Computed values

## AgSc4Zn3 (space group R-3m, No. 166)
r2SCAN results
density: 5.33 g/cm³
energy above competing phases: 5 meV/atom
cohesive energy: 3.29 eV/atom
states at Fermi level: 0.71 per eV per atom

## ordered Ba3Sn0.125Ge0.875O5 (space group I-4m2, No. 119)
r2SCANh results
density: 6.06 g/cm³
energy above competing phases: 18 meV/atom

## HgIn2Te (space group R-3m)
r2SCAN+rVV10 results
density: 8.18 g/cm³
energy above competing phases: 16 meV/atom
cohesive energy: 2.35 eV/atom
states at Fermi level: 0.31 per eV per atom

## CuO32Zr15 (space group P1, No. 1)
r2SCAN results
density: 5.99 g/cm³
energy above competing phases: 67 meV/atom
cohesive energy: 7.23 eV/atom

## Ir11Sc20 (space group Amm2, No. 38), no spin
r2SCAN results
density: 8.20 g/cm³
cohesive energy: 5.96 eV/atom
states at Fermi level: 0.754 per eV per atom

## NaO8Ta3 (space group C2/c, No. 15)
r2SCAN results
density: 7.92 g/cm³
energy above competing phases: -1 meV/atom
cohesive energy: 7.00 eV/atom

## Pd2S (space group Cmcm, No. 63)
r2SCAN results
density: 7.47 g/cm³
energy above competing phases: 156 meV/atom
cohesive energy: 3.90 eV/atom
states at Fermi level: 0.75 per eV per atom

## Nb3Te4 (space group P6_3/m, No. 176)
r2SCAN results
density: 7.07 g/cm³
energy above competing phases: -41 meV/atom
cohesive energy: 4.61 eV/atom
states at Fermi level: 0.48 per eV per atom

## brownmillerite In2O5Sr2 (space group Ima2, No. 46)
r2SCAN+rVV10 results
density: 5.80 g/cm³
energy above competing phases: 61 meV/atom
cohesive energy: 5.02 eV/atom

## Al7W8ReO32 (space group P1)
r2SCAN+U results
density: 8.03 g/cm³
energy above competing phases: 26 meV/atom

## Hf4N4Ti (space group I4/m, No. 87)
r2SCAN+rVV10 results
density: 12.23 g/cm³
energy above competing phases: 53 meV/atom
cohesive energy: 7.44 eV/atom
states at Fermi level: 0.41 per eV per atom

## Bi2Ca3Pd (space group Pnma, No. 62)
r2SCAN results
density: 6.10 g/cm³
energy above competing phases: -25 meV/atom
cohesive energy: 3.46 eV/atom

## Sr3EuRhO6 (space group R-3c)
r2SCAN results
density: 6.42 g/cm³
energy above competing phases: -50 meV/atom
cohesive energy: 5.38 eV/atom

## Cs2CdS2 (space group Ibam)
r2SCAN+rVV10 results
density: 4.29 g/cm³
energy above competing phases: -37 meV/atom
cohesive energy: 3.03 eV/atom

## CuGaS4Zn2 (space group I-42m, No. 121)
r2SCAN+rVV10 results
density: 4.31 g/cm³
energy above competing phases: 3 meV/atom
cohesive energy: 3.68 eV/atom

## CsErTe3Zn (space group Cmcm, No. 63)
HSE06 results
density: 5.64 g/cm³
energy above competing phases: -25 meV/atom
experimental value: density 5.916 g/cm³ (orthorhombic, 153 K, calculated from X-ray cell)